DFT results

crystal & symmetry & system & method & remark & result \\
\hline
interstitial O atom in the vicinity of the a-Al$_2$O$_3$/a-InGa$_3$Zn$_2$O$_8$ interface & - & site in a-InGa$_3$Zn$_2$O$_8$ at 6.9 Å from interface no. 2, bound to 2 O in the +2 state and to 1 Ga plus 2 In in the -2 state & HISS & one site in one model; shallow levels aren't counted; includes a wider rearrangement of the stack; the defect moves or rebonds away from this site; its depth differs with its charge & preferred charge state for a Fermi level at the valence band top of amorphous InGa$_3$Zn$_2$O$_8$ 2 e; equilibrium defect charge in the n-type limit, E$_F$ = E$_C$ of amorphous InGa$_3$Zn$_2$O$_8$ -2 e \\
Ge(100)-(2×1) saturated with coadsorbed OH and H (one of each per dimer, OH in a same-side arrangement along the row) & - & etch step (*Ge)2(*GeH)Ge(OH) + HF(g) → (*Ge)(*GeH)GeF(OH) + *GeH (HF breaking the Ge-Ge back bond), at the Ge whose 2.44 Å bond ruptures, initially bound to O at 1.80 Å and to Ge at 2.44, 2.45 and 2.52 Å, lateral cell area 1.28 nm² & r2SCAN+rVV10 & - & new Ge-F bond length in the product 1.78 Å; new Ge-H bond length in the product 1.53 Å \\
α-cristobalite SiO$_2$(101) surface with 4.9 single silanol groups per nm² & - & those unreacted O-H bonds that were held in place (4 per cell) around the step O-H* + SiMe3(NMe2) → O-SiMe3* + HNMe2, A$_{cell}$ = 1.6 nm² & finite-field PBEsol & not checked against measurements; each bond is taken as a local mode & total IR absorption intensity of these bonds' stretches in the step's initial state (E-field along the surface normal) 24 km/mol \\
initially bare amorphous Al2O3, after replacing 9.9 O per nm² by S & - & reaction O(surface) + 1/2 S2(g) → S(surface) + 1/2 O2(g), 1.11 nm² cell & HSE06//r2SCAN+rVV10 & not checked against measurements; a rebuilt layer, which a real surface needn't reach; one patch of a glass that a learned potential made; the slab may be too thin & ΔE$_r$ averaged over coverage from 0 to this value 2.33 eV \\
hexagonal pentatitanium trisilicide & P6$_3$/mcm & vanadium on the Si site & PBEsol on r2SCAN geometries & not checked against measurements & dissolution energy of V with elemental bulk V and Si as reference states 3.15 eV \\
lone W adatom on two epitaxial Zn monolayers strained to the in-plane lattice of the underlying Cu(100) & - & - & GGA-PBEsol & the same calculation in r2SCAN+rVV10 missed its lab check on metal adatoms; a lower site may have been missed; the adatom is metastable, as it's lower once it enters or rearranges the surface; the adatom is partly embedded, or the surface buckles under it; functionals disagree on its spin; the added element's arrangement is assumed & adatom binding energy relative to the free atom (negative = bound) -4.595 eV \\
formation of Ta(CH$_2$)(CH$_3$)$_2$Cl$_2$ and H$_2$ from Ta(CH$_3$)$_3$Cl$_2$ and a free H atom via gas-phase abstraction & - & - & r2SCAN-D4//ωB97X-D3(BJ) & the same calculation in ωB97M-V missed its lab check on activation energies & enthalpic barrier at 298 K from infinitely separated reactants along the doublet reaction path 0.1 kJ/mol \\
OH- and NH-covered beta-phase Si$_3$N$_4$(0001) (6.0 and 6.0 per nm², respectively) & - & Al atom (bonded to O and 2 C, and to O of the surface) of intact adsorbed AlMe2(OiPr), adsorbate coverage of 0.67 per nm² & r2SCAN ΔSCF on r2SCAN+rVV10 geometries & not checked against measurements; the surface is metastable, as it has a lower form & Al 2p3/2 core-electron binding energy shift (ΔCEBE) from Al attached to O and 2 C in gaseous (CH3)2AlOCH(CH3)2 -0.86 eV; initial-state part of the Al 2p3/2 shift (relative to Al bonded to O and 2 C in gaseous AlMe2(OiPr)) 0.16 eV; ΔE$_{FS}$, final-state contribution to the Al 2p3/2 BE shift relative to Al bonded to O and 2 C in gaseous DMAI -1.02 eV \\
the aqueous equilibrium [Bi(SO4)(H2O)6]⁺ + H2O ⇌ [Bi(SO4)(OH)(H2O)6] + H⁺ & - & ligand, in any protonation state: sulfate & ωB97M-V/SMD//B3LYP-D4 with 12 explicit outer waters & this method missed its lab check; the method's mean absolute error on like measurements is 1.6 log units & −log₁₀ K$_a$ (T = 25 °C) 2.2; standard free energy of reaction (ΔG°_r, 25 °C) 12.6 kJ/mol \\
a free-standing (0001) film of 4 cation layers cut from hexagonal (P-3m1) La2O3 & - & indexed on a 3.9 × 3.9 × 6.1 Å cell, 2×2 cell, with 1 NH3 taken up on each face per 53 Å² cell & r2SCAN on r2SCAN+rVV10 geometries & not checked against measurements & surface energy per unit area (mean of both faces, relative to the crystal and free NH3 at 0 K) 0.63 J/m²; relative energy with respect to bulk hexagonal P-3m1 and gas-phase NH$_3$ at 0 K 263.3 meV per cation; mean NH$_3$ uptake energy per molecule, relative to the adsorbate-free film (negative if downhill) -0.533 eV \\
dmbd adsorbed on Al/Ru-terminated RuAl(110) & - & dmbd: 2,3-dimethylbutadiene & rev-vdW-DF2 & - & adsorption zero-point energy difference, adsorbed minus free state 0.01 eV; Bader net charge Q$_{ads}$ -0.46 e; adsorption-induced work function change at a coverage of one adsorbate per 1.01 nm² -0.63 eV; largest harmonic frequency of the adsorbed species 3083 cm^-1 \\
V2AlC & P63/mmc & Cr on Al's site & RPBE on r2SCAN geometries & not checked against measurements & dissolution energy of Cr with elemental bulk Cr and Al as reference states 1.38 eV \\
hydroxylated anatase TiO2(001), with 4.7 terminal OH per nm² & - & Xe atom (bonded to 2 F) of intact adsorbed XeF2, coverage 0.78 per nm² & PBEsol ΔSCF on r2SCAN+rVV10 geometries & not checked against measurements; the real surface's full reconstruction is left out; at best metastable, as a reacted form is lower; less sure, as electrons probably drifted into a level that the hole pulls down & Xe 3d5/2 CLS relative to Xe coordinated to 2 F in an isolated XeF$_2$ molecule -1.64 eV \\
amorphous indium-gallium oxide (1:1 In:Ga) & - & O atom (bonded to 1 In and 2 Ga; 3.15 Å from the defect) at an O vacancy holding one H (charge -1; as H on metal; the missing O was bonded to 1 In and 2 Ga; nearest metals Ga at 1.6 Å, Ga at 1.6 Å, In at 2.3 Å, In at 3.4 Å and Ga at 3.6 Å) & LAK on r2SCAN geometries & such values missed their lab check; a learned potential made the glass; metals trap two of the electrons, and in HSE06 such forms are almost never as stable as charge +1 & ¹⁷O NMR quadrupolar coupling parameter C_Q 4.61 MHz \\
trigonal Ni$_2$Al$_3$ & P-3m1 & Pt solute, Δμ$_i$ ≤ 0 and vacancy E$_f$ ≥ 0 as the only bounds on the rich limits, no limits from other compounds & r²SCAN & this method missed its lab check & activation energy for Ni-vacancy-mediated diffusion at equilibrium under Ni-rich conditions, referenced to the most stable site 4.84 eV; Al-rich equilibrium activation enthalpy of diffusion via V_Ni, with its most stable site as the zero of energy 3.24 eV \\
Ir & Fm-3m & randomly placed Sn atoms on Ir sites, 5.8 per 100 lattice sites & GGA-PBEsol & - & Fermi-level DOS per atom 0.90 states/(eV atom) \\
InAs(110) at zero adsorbate coverage & - & etch step *AsH2 + *AsH → *As + AsH3(g) (AsH3 forming from AsH2 and a neighbouring AsH; once the site has reacted with 3 HBr), A = 1.57 nm² per surface cell & transition-state theory on r2SCAN+rVV10 & not checked against measurements; a higher saddle may lie on the way; the initial surface may have a lower form & log10 of the barrier-crossing rate constant in s⁻¹ at 25 °C -7.9; log10 of the barrier-crossing rate constant in s⁻¹ at 250 °C 1.3; log10 of the barrier-crossing rate constant in s⁻¹ at 600 °C 6.3 \\
reaction Pt(acac)2(g) + 2 AlH3(N(CH3)3)(g) → Pt(s) + 2 AlH2(acac)(g) + 2 N(CH3)3(g) + H2(g) & - & acac: acetylacetonate & ωB97M(2) with measured sublimation enthalpies & the same calculation in ωB97M-V missed its lab check & Δ$_r$H(298 K) -3.82 eV \\
hexagonal ruthenium metal & P6$_3$/mmc & B-H interstitial pair, 3.49 Å pair in a 96-site cell, first shells of 6 Ru for B and 6 Ru for H, 1 host atom common to both & PBEsol on rescaled r2SCAN geometries & not checked against measurements & E$_b$ (positive if bound) -0.039 eV \\
sinoite (disilicon dinitride oxide) & - & Sc on the Si site, charge 0, spin 1/2, about C1 symmetry, nucleus: O with 2 Si at 1.61 to 1.64 Å, 2.64 Å from the atom with the most spin & HSE & - & smallest-magnitude principal value of the ¹⁷O hyperfine tensor -8.54 MHz; intermediate-magnitude principal value of the ¹⁷O hyperfine tensor -8.61 MHz; ¹⁷O HFC principal value A$_{ii}$ (greatest in magnitude) -22.6 MHz; core-polarization contribution to the ¹⁷O isotropic hyperfine coupling constant 3.47 MHz \\
amorphous InGaZnO$_4$ (a-InGaZnO$_4$) & - & O atom (bonded to 1 In, 1 Ga and 2 Zn; 3.50 Å from the defect) at an O vacancy with one H 4.0 Å away (charge -1; as H on metal; the missing O was bonded to 1 In, 1 Ga and 1 Zn; the metals nearest to the vacant site are Ga at 1.4 Å, In at 1.7 Å, Zn at 2.2 Å, Zn at 3.3 Å and In at 3.5 Å) & r²SCAN & such values missed their lab check; a learned potential made the glass; metals trap two of the electrons, and in HSE06 such forms are almost never as stable as charge +1 & ¹⁷O NMR quadrupolar coupling parameter C_Q 2.36 MHz; quadrupolar asymmetry 0.10 \\
C & Fd-3m & La on C's site, neutral, 1 unpaired electron & GGA-PBEsol & rough, as its electronic state depends on the k-points; the force constants are rough; sensitive to a small gap between the defect's levels & bond-stretching force constant k between La and its nearest C neighbor 16.3 eV/Å²; La–C stretching force constant for the 2nd to 4th nearest C atoms 22.0 eV/Å² \\
amorphous indium-gallium oxide (2:1 In:Ga) & - & O atom (bonded to 3 In and 1 Ga; 3.31 Å from the defect) at interstitial H (charge +1; as a hydroxyl; nearest metals Ga at 2.4 Å, In at 2.6 Å, Ga at 2.9 Å, In at 2.9 Å and In at 3.1 Å) & LAK on r2SCAN geometries & such values missed their lab check; a learned potential made the glass; the sign means little, as η is near 1 & ¹⁷O NMR quadrupolar coupling parameter C_Q -2.08 MHz \\
(2×1) phase of Cl-covered Ge(001) & - & neutral Pb atom on Ge's site, lateral cell area of 1.28 nm² & RPBE//r2SCAN+rVV10 & r2SCAN+rVV10 missed its lab check & ΔE(9→6), negative when favorable -0.02 eV \\
INT2 structure on the aqueous-phase pathway for Si–O scission of SiF$_3$-OSiH$_3$ (a molecular model of SiO$_2$) by the HF$_2$⁻ anion & - & no further explicit waters, etchant at 1 mol/L, associative path; at this point: adduct & ωB97M-V/SMD//B3LYP-D4 & - & bond order (Wiberg) of the Si–O linkage to the departing fragment 0.32; IAO-derived charge of the silicon center 2.02 e; IAO partial charge of the leaving oxygen atom -0.81 e \\
monoclinic HfO$_2$(-111) with hydroxyl coverages of 2.3 OH/nm² (terminal) and 2.3 OH/nm² (bridging) & - & reaction O-Zr(NMe2)3* + H2O → O-Zr(NMe2)2(OH)* + HNMe2 (co-reactant's ligand exchange; following O-H* + Zr(NMe2)4 → O-Zr(NMe2)3* + HNMe2; the grafted Zr is bonded to two O of the surface), lateral cell area of 1.31 nm² & r2SCAN+rVV10 & - & ZPE(TS) − ZPE(adsorbed state) -0.07 eV; zero-point energy correction to the transition-state energy relative to the separated reactants 0.05 eV; ZPE shift of the initial-state adsorption energy (before reaction) 0.12 eV; difference in zero-point energy between the separated products and the separated reactants (products minus reactants) 0.06 eV \\
isolated molybdenum adatom on the (111) surface of gold subjected to 3% tensile biaxial strain & - & - & r2SCAN+rVV10 & the adatom is metastable, as it's lower once it enters or rearranges the surface; functionals disagree on its spin & nearest-neighbour distance to Au at the preferred adsorption site 2.67 Å; Δz from the clean surface's topmost atom, at the most stable binding site 1.80 Å; Bader charge at the most stable site 0.74 e; abs(μ$_{spin}$) on the adatom (Hirshfeld, lowest site) 3.93 μB \\
amorphous indium-zinc oxide (1:2 In:Zn) & - & O atom (bonded to 2 In and 2 Zn; 2.77 Å from the defect) at interstitial H (charge -1; as a hydroxyl; nearest metals Zn at 2.5 Å, Zn at 2.5 Å, In at 2.7 Å, In at 2.9 Å and Zn at 3.0 Å) & LAK on r2SCAN geometries & such values missed their lab check; a learned potential made the glass; it may ionize in a larger cell; metals trap two of the electrons, and in HSE06 such forms are almost never as stable as charge +1; includes a lasting rearrangement of the glass & ¹⁷O NMR quadrupolar coupling parameter C_Q -1.84 MHz \\
monolayer MoS$_2$ capped with amorphous HfO$_2$ & - & Hf atom (bonded to 7 O at 2.06 to 2.27 Å; 3.0 Å from the defect's centre; 2.9 Å into the amorphous HfO2 from the interface) at interstitial H (charge +1; 5.4 Å into the amorphous HfO2 from the interface) in a stack & PBEsol ΔSCF on HSE06+D3(BJ) geometries & atoms' shifts narrowly missed their lab check; one small model of the interface; the frozen core made Hf's shifts 21% too large in test molecules & defect-induced shift in the Hf 4f binding energy of the same atom 0.39 eV; Hf 4f core-level shift in the initial-state approximation, with respect to the same atom in the absence of the defect 0.39 eV; final-state contribution to the Hf 4f core-level shift relative to the same atom without the defect 0.00 eV \\
amorphous indium-zinc oxide (5:1 In:Zn) & - & O atom (bonded to 2 In and 2 Zn at 1.97 to 2.16 Å), defect-free, melt-quenched sample 4 & LAK on r2SCAN geometries & such values missed their lab check; a learned potential made the glass & ¹⁷O NMR quadrupolar coupling parameter C_Q -1.37 MHz \\
gas-phase dissociative ionization e⁻ + W(CO)4(PMe3) → W(CO)3(PMe3) + CO⁺ + 2 e⁻ & - & - & ωB97M-V//ωB97X-D3(BJ) & not checked against measurements & thermochemical onset at 0 K 16.10 eV \\
TaN & P-6m2 & Bi migration by the vacancy mechanism, on N's site, paired with a vacancy of N & r²SCAN & not checked against measurements; a structure wasn't relaxed in its final electronic state & binding energy of the solute–vacancy pair (positive values mean binding) 0.57 eV \\